C₄H₁₀N₂O₄ in Pccn / HSE06+D3(BJ) / calculated smallest direct gap: 7.020 eV
CO₂ in Pnma, at 2 GPa / HSE06+D3 / calculated smallest direct gap: 8.625 eV / hole mass (harmonic mean over directions): 3.301 m_e
C₄H₃N₃ in Pc, +3% [001] uniaxial strain / r2SCAN+D3(BJ)-ATM / calculated smallest direct gap: 4.701 eV
yttrium scandium aluminum nitride (YSc₂Al₂N₅) in R3m / DFT-HSE06 / calculated smallest direct gap: 2.182 eV
Si₇GeSn₆ in Imm2, at 2 GPa / DFT-HSE06 / calculated smallest direct gap: 0.296 eV
Al₂GaPAs₂ in Imm2, under +4.5% shear between [100] and [001] / HSE06+D3(BJ) / calculated smallest direct gap: 2.376 eV
NaCaSb in F-43m / N12 / calculated smallest direct gap: 1.769 eV
copper chromium sulfide (Cu₂CrS₄) in I4̄2m / rev-vdW-DF2 / calculated smallest direct gap: 0.595 eV
K5CuAs2 in R-3m / SCAN / calculated smallest direct gap: 1.174 eV
ZnAc2O4 in I4/mmm, +1% biaxial strain in the (001) plane / r2SCANh / calculated smallest direct gap: 4.279 eV
lead molybdenum oxide (Pb₃MoO₆) in C2/m, at the lattice parameters of Ca₃MoO₆ / DFT-HSE06 / calculated smallest direct gap: 0.910 eV
In2Ga3AlAs6 in C222, -1.5% biaxial strain in the (001) plane / evGW0@PBEsol / calculated smallest direct gap: 1.095 eV